Computed values

orthorhombic RhBi<sub>3</sub> (Pnma), r²SCAN geometry, b < a < c setting by r2SCAN + spin-orbit coupling + Boltzmann transport with a constant relaxation time (remark: the same calculation in r2SCAN missed its lab check on Hall coefficients for a constant mean free path; without dispersion, so weakly bound layers or chains may lie too far apart; the mean Hall coefficient's sign depends on the scattering that is assumed; so anisotropic that a polycrystal's value can lie far from the mean) => ordinary low-field Hall coefficient R<sub>H</sub> for B ∥ a at 295 K (negative for electrons) -2.57 ×10⁻¹⁰ m³/C, ordinary Hall effect (OHE) coefficient in a weak b-axis magnetic field at 295 K (negative for electrons) 1.50 ×10⁻¹⁰ m³/C, low-field ordinary Hall coefficient R<sub>H</sub> at 295 K for B ∥ c -3.33 ×10⁻¹⁰ m³/C, low-field ordinary Hall constant at 295 K, averaged over field directions (positive if hole-like) -1.47 ×10⁻¹⁰ m³/C
(0001) surface of wurtzite CoO bearing 5.7 bridging OH groups per square nanometre, representing cobalt native oxide, reaction [C4H9S]* + Hf(NMe2)4 → NMe2* + [C4H9S]Hf(NMe2)3 (Hf(NMe2)4 = tetrakis(dimethylamido)hafnium) at a full inhibitor layer of butanethiol (bound by BuSH + OH* → C4H9S* + H2O; 5.7 per nm²), 1.40 nm² periodic slab, gas held at 10 Pa by transition-state theory on rev-vdW-DF2//r2SCAN+rVV10 (remark: not checked against measurements; from a constrained structure, not a true saddle; this method nearly closes the oxide's gap; with estimated vibrations) => k<sub>B</sub> T² d ln k/dT for the reaction from the adsorbed state at 250 °C 8.47 eV, log10 of the forward rate constant from the adsorbed state (s⁻¹) at 250 °C -71.7, log10 of the reactive uptake coefficient at 250 °C -87.0
single gas-phase pair of neutral Y and Ir atoms, ΔE = E<sub>pair</sub> − ΣE_atom, lowest electronic state identified by scalar-relativistic PBE0 (remark: not checked against measurements) => interatomic potential energy U(r) at r = 0.35 Å 10129.9 eV, interatomic potential energy U(r) at r = 0.4 Å 6968.0 eV, interatomic potential energy U(r) at r = 0.45 Å 4891.1 eV, interatomic potential energy U(r) at r = 0.5 Å 3458.7 eV, interatomic potential energy U(r) at r = 0.6 Å 1842.0 eV, interatomic potential energy U(r) at r = 0.7 Å 1060.5 eV
the gas-phase dissociative ionization e⁻ + GeMe2(NH2)2 → GeMe(NH2)2 + CH3⁺ + 2 e⁻ by PBE0-D3(BJ)//ωB97X-D3(BJ) (remark: not checked against measurements) => thermodynamic threshold (T = 0 K) 13.21 eV
clean Ru(0001) surface, reaction Hf(NMe2)4 → C8H23HfN4* + H* (by C-H scission; Hf(NMe2)4 = tetrakis(dimethylamido)hafnium) at a full inhibitor layer of aniline (bound by aniline → C6H6N* + ½ H2; 1.9 per nm²), 1.57 nm² supercell by optB88-vdW//r2SCAN+rVV10 (remark: not checked against measurements) => transition-state energy referenced to the reactants at infinite separation -0.69 eV, energy barrier with respect to the adsorbed state 0.50 eV, increase in TS energy caused by the inhibitor, relative to the uninhibited surface, each at its best site 2.03 eV, reaction energy before product desorption, relative to the separated reactants -1.12 eV
cubic niobium (Im-3m), indium substitutional by PBEsol + defect scattering theory => residual resistivity increase per at.% of defects, dilute limit 4.99 μΩ cm per at.%
gaseous BMeBr2, name: dibromo(methyl)borane by ωB97M-V//ωB97X-D3(BJ) => IE_v 10.49 eV, IP_ad 10.08 eV
single gas-phase pair of neutral Cl and Zn atoms, ΔE = E<sub>pair</sub> − ΣE_atom, lowest electronic state identified by scalar-relativistic ωB97M-V (remark: not checked against measurements) => interatomic potential energy U(r) at r = 0.5 Å 990.4 eV, interatomic potential energy U(r) at r = 0.6 Å 543.2 eV, interatomic potential energy U(r) at r = 0.7 Å 301.8 eV, interatomic potential energy U(r) at r = 0.8 Å 177.4 eV, interatomic potential energy U(r) at r = 0.9 Å 110.1 eV, interatomic potential energy U(r) at r = 1 Å 70.66 eV
gas-phase reaction TiMeCl3 → TiMeCl2 + Cl by ωB97M(2)//PBE0-D3(BJ) => BDE at 298 K 413.4 kJ/mol
reaction Ir(C2H4)2(Cp)* + H* → Ir(C2H4)2* + CpH* on Ir(111) by RPBE//rev-vdW-DF2 (remark: the path may rise further; only an estimate, as no saddle converged) => activation energy relative to the separately adsorbed reactants 1.54 eV
Cu2O(100) with 5.6 bridging OH per nm² (a model of copper's native oxide), reaction O-H* + TiCl4 → O-TiCl3* + HCl, 1.43 nm² cell, gas at 10 Pa by transition-state theory on HSE06-D3(BJ)//r2SCAN+rVV10 (remark: r2SCAN+rVV10 missed its lab check on sticking probabilities; includes a rearrangement of the surface; other bonds change too; with estimated vibrations) => log10 of net reaction events per site per second at 150 °C, disregarding competing reactions 4.3, log10 of net reaction events per site per second at 250 °C, disregarding competing reactions 4.2, log10 of net reaction events per site per second at 350 °C, disregarding competing reactions 4.2, log10 of net reaction events per site per second at 450 °C, disregarding competing reactions 4.1
cubic silver (Fm-3m), Re substituting for Ag at the unstable stacking fault for 1/6[11-2] slip on (111) by PBEsol on r2SCAN geometries (remark: not checked against measurements; this method finds another magnetic state) => segregation energy at the site closest to the fault plane (negative = bound) 0.129 eV, E<sub>seg</sub> at the most stable site near the fault, negative for binding 0.004 eV
PF adsorbed on Ni-terminated δ-Ni2Si(100) (axes b < a < c) by RPBE//rev-vdW-DF2 (remark: the same calculation in rev-vdW-DF2 missed its lab check) => formation energy relative to HF(g), PH<sub>3</sub>(g) and H<sub>2</sub>(g) -1.04 eV
amorphous In-Ga-Zn-O (In:Ga:Zn = 2:3:1), O atom (bonded to 3 In and 1 Ga; 2.88 Å from the defect) at interstitial H (charge -1; as a hydroxyl; nearest metals Ga at 2.3 Å, Ga at 2.4 Å, Ga at 2.5 Å, In at 2.5 Å and In at 2.8 Å) by HSE06 on r2SCAN geometries (remark: such values missed their lab check; a learned potential made the glass; it may ionize in a larger cell; metals trap two of the electrons, and in HSE06 such forms are almost never as stable as charge +1; the sign means little, as η is near 1) => NQCC C_Q for ¹⁷O 3.11 MHz
gas-phase reaction TiCp(OMe)3 + H2O → Ti(OH)(OMe)3 + CpH by PBE0-D3(BJ) (remark: not checked against measurements) => ΔH<sub>rxn</sub> at 298 K 11.9 kJ/mol, molar reaction entropy Δ_rS_m at 298 K and 1 bar 56 J/(mol K)
amorphous Al2O3 with 7.2 OH per nm², reaction [C4H10O3P]* + Mo(PhEt)2 → [C4H10O3P]Mo(PhEt)* + PhEt (Mo(PhEt)2 = bis(ethylbenzene)molybdenum) at a full inhibitor layer of butylphosphonic acid (bound by BuPO3H2 + OH* → PC4H10O3* + H2O; 5.4 per nm²), 1.11 nm² cell by HSE06-D3(BJ)//r2SCAN+rVV10 (remark: not checked against measurements; crowded by its periodic images; from a constrained structure, not a true saddle; one patch of a glass that a learned potential made; the constraint may raise the top; the reference layer relaxed to a lower form; the slab has a lower form) => energy barrier with respect to the adsorbed state 4.10 eV
the reaction Mo(CH2CHCHCH2)* → Mo(CH2CHCCH2)* + H* on Mo(110) by harmonic transition-state theory on r2SCAN+rVV10//rev-vdW-DF2 (remark: the same calculation in rev-vdW-DF2 missed its lab check on barriers; a bond is so stretched that an adsorbate may be little more than its pieces) => lg(k<sub>rev</sub>/s⁻¹) at 300 °C, site-normalised, unit coverages 3.1
β-silicon nitride, manganese substitutional on silicon, charge -1, spin 2, about Cs symmetry, nucleus: Mn with 4 N at 1.85 to 1.93 Å, part of the defect and with the most spin by r2SCAN on HSE06 geometries => site spin magnetisation (Voronoi-cell integration) 3.556 electrons
proton bound to O at the 180° domain wall on (100) in tetragonal BaTiO3, a and b fixed to the SrTiO<sub>3</sub> lattice, q = +1, defect site (0, 0.5, 0.5) in the paraelectric reference cell, 65 Å² of wall per defect by HSE06 on r2SCAN+rVV10 geometries (remark: not checked against measurements; uncorrected for its images' field, which can attract the wall) => defect–wall interaction energy, with attraction counted as positive 0.013 eV, abs(ΔE) between the two domains 0.000 eV
monoclinic HfO2 (P21/c), Be on Hf's site, net spin 0 μB at charge 0 and 1 μB at charge -1, in a metastable form at charge -1 by HSE06 (remark: it has rearranged away from the named sites; the same atoms are lower as another defect; one charge is never the lowest (negative U)) => mass-weighted atomic displacement between the relaxed 0 and -1 charge states 6.11 amu^½ Å, largest atom displacement on changing charge state, 0/-1 0.89 Å
B–O cleavage of [B(OH)F<sub>2</sub>-OSiH<sub>3</sub>]⁻(aq) by HF<sub>2</sub>⁻(aq) (borosilicate glass cluster model), 3 further explicit waters, etchant at 1 mol/L, an alternative to the lowest path found, dissociative path by ωB97M-V/C-PCM//B3LYP-D4 (remark: this method missed its lab check; continuum solvation is poor at so high a charge) => Δ‡G at 25 °C (greatest increase from the reactants or any preceding local minimum) 106.4 kJ/mol
unsupported (001) thin film of brookite-phase TiO<sub>2</sub> with 6 cation layers, indices defined for lattice constants 9.2, 5.4, 5.1 Å, nothing adsorbed by r2SCAN+rVV10 (remark: not checked against measurements) => average bond length in cation layer 1 from the surface (averaged over both surfaces) 1.835 Å, average bond length in cation layer 2 from the surface (averaged over both surfaces) 1.915 Å, average bond length in cation layer 3 from the surface (averaged over both surfaces) 1.941 Å
O-site C with added F close to the a-Al<sub>2</sub>O<sub>3</sub>/a-InGaZnO<sub>4</sub> interface, at a depth of 1.2 Å in amorphous InGaZnO<sub>4</sub> from interface 1 by r²SCAN (remark: one site in one model; one charge is only metastable; the glass itself may hold the carrier; a nearby site is lower; a lower state of another sort isn't counted; includes a wider rearrangement of the stack; the same calculation in HSE06 missed its lab check) => (+3/+1) charge transition level above the a-InGaZnO<sub>4</sub> VBM 2.50 eV
w-aluminum nitride, molybdenum interstitial defect by HSE06 (remark: a lower state may be missing; less sure for a partly filled d or f shell; the host's gap may be too narrow; the guest may have taken a host atom's site; this method missed its lab check) => E(4+/3+) - E<sub>VBM</sub> 0.57 eV, E<sub>CBM</sub> - E(4+/3+) 5.03 eV